First-principles data

When AgZn2MnSe4 (space group I-42m) is calculated with DFT (r2SCAN), the Ag phonon band center is 83 cm-1, the Zn phonon band center is 138 cm-1, the Mn phonon band center is 174 cm-1 and the Se phonon band center is 145 cm-1.
When SrAl4 (space group I4/mmm) is calculated with DFT (r2SCAN), the Sr phonon band center is 104 cm-1 and the Al phonon band center is 231 cm-1.